First-principles data

r2SCAN+SOC predicts that the (0001) surface of rhombohedral MnCo<sub>3</sub> (R-3m, rhombohedral) (3.9 Å thick film) has a net moment of 2.34 μB/atom.